{"formula": "Zr at the Σ5 (210)[001] symmetric tilt grain boundary in fcc Cu", "case": "one solute atom per 0.86 nm²", "xc": "r2SCAN", "remark": "not checked against measurements", "surface binding energy of the solute relative to a substitutional site in bulk Cu, negative for binding, at the most stable site on either fracture surface [eV]": -0.46}